{"compound": "orthorhombic Ga3Zr2", "space_group": "Fdd2", "method": "DFT (r2SCAN)", "adhesion work on the Cu(001) surface (r2SCAN meta-GGA) [J/m²]": 2.21, "γ_int with Cu(001) (r2SCAN) [J/m²]": 1.17, "Wad/W_coh with Cu(001) (r2SCAN)": 0.634}
{"compound": "orthorhombic GaZr3N", "space_group": "Cmcm", "method": "DFT (r2SCAN)", "adhesion work on the Cu(001) surface (r2SCAN meta-GGA) [J/m²]": 2.80, "Wad/W_coh with Cu(001) (r2SCAN)": 0.80}